| Crystal | Method | Remark | Result |
|---|---|---|---|
| one H2 molecule on free-standing monolayer h-BN with a four-atom hole (one N and its three neighbours) whose 6 rim atoms each carry one H | HSE06-D3(BJ) on r2SCAN+rVV10 geometries | r2SCAN+rVV10 missed its lab check on the few such cases measured; partly strain, at r2SCAN+rVV10's lattice constant | permeation transition-state energy relative to the gas phase 0.38 eV; ΔE‡ for passage through the sheet from the physisorption well 0.47 eV |
| single NH3 molecule on freestanding graphene with a pore formed by removing two fused rings (ten carbons) and capping each of the 8 edge atoms with one H | RPBE-D3(0) on r2SCAN+rVV10 geometries | r2SCAN+rVV10 missed its lab check on the few such cases measured; partly strain, at r2SCAN+rVV10's lattice constant; only a gas that has settled in a well meets a barrier | permeation transition-state energy relative to the gas phase -0.14 eV |